According to rev-vdW-DF2//r2SCAN+rVV10, the reaction H2S(g) → S(surface) + H2(g) on initially bare Al(110), after adsorbing 4.4 S per nm² (0.90 nm² cell) (remark: r2SCAN+rVV10 missed its lab check; a rebuilt layer, which a real surface needn't reach) has a mean reaction energy (from zero up to this coverage) of -1.82 eV.
At the RPBE//r2SCAN+rVV10 level, the reaction O(surface) + 1/2 S2(g) → S(surface) + 1/2 O2(g) on rearranged form of bare β-Ga2O3(010), after replacing 0.7 O per nm² by S (1.37 nm² surface cell) (remark: not checked against measurements) shows a mean reaction energy (from zero up to this coverage) of 0.35 eV.
At the RPBE//r2SCAN+rVV10 level, the reaction O(surface) + 2 HBr(g) → 2 Br(surface) + H2O(g) on Br-substituted rutile TiO₂(110) (initially bare, 0.9 O/nm² replaced, 2 Br per O) (1.15 nm² surface cell) (remark: not checked against measurements; a rebuilt layer, which a real surface needn't reach; sensitive to the slab's thickness) shows a mean reaction energy (from zero up to this coverage) of -0.50 eV.
At the rev-vdW-DF2//r2SCAN+rVV10 level, the reaction NH3(g) → N(surface) + 3/2 H2(g) on initially bare Cu(111), after adsorbing 18.2 N per nm² (0.66 nm² cell) (remark: r2SCAN+rVV10 missed its lab check; a rebuilt layer, which a real surface needn't reach) shows a mean reaction energy (from zero up to this coverage) of 2.01 eV.
At the r2SCAN+rVV10 level, the reaction 1/2 I2(g) → I(surface) on initially bare RuAl(110), after adsorbing 12.0 I per nm² (1.00 nm² cell) (remark: this method missed its lab check; a rebuilt layer, which a real surface needn't reach; r2SCAN+rVV10's magnetism here may be an artefact) shows a mean reaction energy (from zero up to this coverage) of -1.35 eV and a mean reaction energy (from 8.0 per nm² up to this coverage) of -0.29 eV.
At the r2SCAN+rVV10 level, the reaction H(surface) + HI(g) → I(surface) + H2(g) on Si₀.₅Ge₀.₅(100)-(2×1) with one H on each dimer atom, after exchanging 6.5 H per nm² for I (1.23 nm² surface cell) (remark: this method missed its lab check on metals; one random arrangement of the alloy) shows a mean reaction energy (from zero up to this coverage) of -0.85 eV and a mean reaction energy (from 4.9 per nm² up to this coverage) of -0.62 eV.
According to rev-vdW-DF2//r2SCAN+rVV10, the reaction O(surface) + Br2(g) → 2 Br(surface) + 1/2 O2(g) on initially bare wurtzite ZnO(10-10), after replacing 1.5 O per nm² by 2 Br each (1.34 nm² cell) (remark: not checked against measurements) has a mean reaction energy (from zero up to this coverage) of -0.97 eV.
At the rev-vdW-DF2//r2SCAN+rVV10 level, the reaction HCl(g) → Cl(surface) + 1/2 H2(g) on initially clean Si(100)-p(2×2) with buckled dimers after adsorption of 3.4 Cl atoms per nm² (1.18 nm² surface cell) (remark: r2SCAN+rVV10 missed its lab check on metals) shows a mean reaction energy (from zero up to this coverage) of -1.73 eV.
According to (RPA+rSE)@PBEsol//r2SCAN+rVV10, the reaction N(surface) + 3 HCl(g) → 3 Cl(surface) + NH3(g) on Cl-substituted β-Si₃N₄(10-10) (2.3 N nm⁻² removed from the bare surface, 3 Cl added per N removed) (1.32 nm² surface cell) (remark: not checked against measurements; a rebuilt layer, which a real surface needn't reach) has a mean reaction energy (from zero up to this coverage) of -4.69 eV.
According to rev-vdW-DF2//r2SCAN+rVV10, the reaction HBr(g) → Br(surface) + 1/2 H2(g) on bare Pt(111) following bromine adsorption, 11.2 × 10¹⁴ cm⁻² Br added (0.80 nm² surface cell) (remark: r2SCAN+rVV10 missed its lab check; a rebuilt layer, which a real surface needn't reach; r2SCAN+rVV10's magnetism here may be an artefact) has a mean reaction energy (from zero up to this coverage) of -0.58 eV.
At the RPBE//r2SCAN+rVV10 level, the reaction NH3(g) → N(surface) + 3/2 H2(g) on bare Ni(100) following nitrogen adsorption, 4.2 × 10¹⁴ cm⁻² N added (0.96 nm² surface cell) (remark: r2SCAN+rVV10 missed its lab check; its electronic state is in doubt) shows a mean reaction energy (from zero up to this coverage) of 0.23 eV.
At the RPBE//r2SCAN+rVV10 level, the reaction O(surface) + 2 HBr(g) → 2 Br(surface) + H2O(g) on (111)-oriented bixbyite In₂O₃ with 0.6 oxygen atoms per nm² of its clean surface exchanged for bromine at 2 Br per O (1.78 nm² surface cell) (remark: not checked against measurements) shows a mean reaction energy (from zero up to this coverage) of -2.53 eV.
At the rev-vdW-DF2//r2SCAN+rVV10 level, the reaction OH(surface) + 1/2 Br2(g) → Br(surface) + 1/2 O2(g) + 1/2 H2(g) on hydroxyl-terminated monoclinic-phase HfO₂(001) carrying 7.6 bridging OH groups per nm², after 5.7 OH groups per nm² were each replaced by one Br (1.05 nm² surface cell) (remark: not checked against measurements) shows a mean reaction energy (from zero up to this coverage) of 2.07 eV.
At the RPBE//r2SCAN+rVV10 level, the reaction HF(g) → HF(surface, split or whole) on α-SiO₂(0001) (quartz, bare siloxane termination + 7.0 adsorbed HF per nm²) (1.44 nm² surface cell) (remark: not checked against measurements; a rebuilt layer, which a real surface needn't reach) shows a mean reaction energy (from zero up to this coverage) of -0.92 eV and a mean reaction energy (from 4.9 per nm² up to this coverage) of -0.43 eV.
According to RPA@PBEsol//r2SCAN+rVV10, the reaction HCl(g) → HCl(surface, split or whole) on initially bare AlN(10-10), after adsorbing 2.2 HCl per nm² (0.93 nm² cell) (remark: not checked against measurements) has a mean reaction energy (from zero up to this coverage) of -3.51 eV.
At the RPBE//r2SCAN+rVV10 level, the reaction 1/2 H2(g) → H(surface) on H-covered InP(110) at a coverage of 5.4 H atoms/nm², starting from the clean surface (1.47 nm² surface cell) (remark: r2SCAN+rVV10 missed its lab check on metals) shows a mean reaction energy (from zero up to this coverage) of -0.09 eV and a mean reaction energy (from 4.1 per nm² up to this coverage) of -0.18 eV.
At the r2SCAN+rVV10 level, the reaction 1/2 F2(g) → F(surface) on initially bare Mo(110), after adsorbing 4.8 F per nm² (0.84 nm² cell) (remark: this method missed its lab check) shows a mean reaction energy (from zero up to this coverage) of -4.36 eV and a mean reaction energy (from 3.6 per nm² up to this coverage) of -4.34 eV.
At the RPBE//r2SCAN+rVV10 level, the reaction 1/2 N2(g) → N(surface) on initially bare NiAl(110), after adsorbing 13.0 N per nm² (0.92 nm² cell) (remark: r2SCAN+rVV10 missed its lab check; a rebuilt layer, which a real surface needn't reach) shows a mean reaction energy (from zero up to this coverage) of -0.04 eV and a mean reaction energy (from 8.7 per nm² up to this coverage) of -0.43 eV.
According to r2SCAN+rVV10, the reaction OH(surface) + HCl(g) → Cl(surface) + H2O(g) on hydroxylated h-La₂O₃(0001) (rearranged, surface OH) after OH → Cl substitution at 10.0 nm⁻² (1.20 nm² surface cell) (remark: not checked against measurements; a rebuilt layer, which a real surface needn't reach) has a mean reaction energy (from zero up to this coverage) of -0.71 eV and a mean reaction energy (from 7.5 per nm² up to this coverage) of -0.55 eV.
At the HSE06//r2SCAN+rVV10 level, the reaction HF(g) → HF(surface, split or whole) on 4H-SiC(0001), with one H on each top Si atom, after adsorbing 3.1 HF per nm² (0.98 nm² cell) (remark: r2SCAN+rVV10 missed its lab check on metals; a rebuilt layer, which a real surface needn't reach; on the hexagonally stacked one of this polytype's two terraces) shows a mean reaction energy (from zero up to this coverage) of -0.84 eV and a mean reaction energy (from 2.0 per nm² up to this coverage) of -0.98 eV.
According to HSE06//r2SCAN+rVV10, the reaction OH(surface) + HF(g) → F(surface) + H2O(g) on hydroxyl-terminated monoclinic-phase ZrO₂(-111) carrying 4.5 bridging OH groups per nm², after 0.8 OH groups per nm² were each replaced by one F (1.33 nm² surface cell) (remark: not checked against measurements) has a mean reaction energy (from zero up to this coverage) of -0.67 eV.
According to RPBE//r2SCAN+rVV10, the reaction F(g) → F(surface) on initially clean Ge(100)-p(2×2) with buckled dimers after adsorption of 1.6 F atoms per nm² (1.28 nm² surface cell) (remark: r2SCAN+rVV10 missed its lab check on metals) has a mean reaction energy (from zero up to this coverage) of -4.36 eV.